crystal  space group  system  functional  remark  result
Bi2GaZr3Hf3  P-62m, No. 189  -  HSE12s  -  mean density of states in a window of roughly ±0.4 eV centred on EF 0.328 states/eV per atom; enthalpy of mixing ΔH_mix from the P-62m end members Hf6GaBi2 and Zr6GaBi2 -41.40 meV per atom
CeNi2Al3  P6/mmm  -  MS1  doubtful: the result may have an error that comes from the set-up or the analysis  mean density of states in a window of roughly ±0.4 eV centred on EF 1.121 states/eV per atom
Hf2CN  I41/amd  -  rMS-RPBEl  -  mean density of states in a window of roughly ±0.2 eV centred on EF 0.203 states/eV per atom
TaRuCoZn  F-43m  -  DFT-LDA  -  calculated energy band gap 0.00 eV
Ti3Zr3Ge2Si  P-62m, No. 189  -  PET-MAD-S 1.6 (machine-learned potential)  -  bulk modulus B0 109 GPa
NbCr3C4  Pm-3m  -  DFT (PBEsol)  -  ρ 6.722 g/cc; avg. NN distance rNN 2.093 Å; average distance from Nb to its 6 nearest neighbors 2.093 Å; average distance from Cr to its 6 nearest neighbors 2.093 Å
Sc4H11F  Cm, No. 8  neutral missing Sc atom (next to 11 H), 32-atom cell, from the pure elements  HSE06 hybrid DFT  doubtful: it includes the strain energy of another functional's geometry  defect formation energy 5.30 eV
NbNi4Al5  P4/mmm  -  MS0  -  calculated energy band gap 0.00 eV
Al4CuCo2Ru  I4/mmm, No. 139  (100) slab, 7.9 Å film  HSE03  -  net magnetic moment μ 0.29 μB/atom
Nb3Au  Pm-3n  Sc substituting for Au, 1 in 8  DFT (PBEsol)  -  substitution energy E_sub 1.04 eV
PdPtFe3Mn  Pmm2, No. 25  (110) slab, 8.5 Å film  DFT (PBEsol)  doubtful  WF 5.00 eV
BiCuCa  Pnma, No. 62  (010) slab, 4.6 Å film  r2SCAN meta-GGA  -  calculated minimum direct band gap 0.461 eV